compound  space group  system  theory  remark  ⁶³Cu anisotropic hyperfine constant b (A∥ = a + 2b) [MHz]
alpha-quartz SiO2  P3221  N on O's site next to interstitial Cu, charge +2, spin 1, about C1 symmetry, nucleus: Cu with 1 N at 1.85 Å and 2 O at 1.91 to 2.21 Å, part of the defect, 1.85 Å from the atom with the most spin  DD-PBE0 on HSE06 geometries  transition-metal guests' couplings missed their lab check; the orbital term is left out, and may be large  158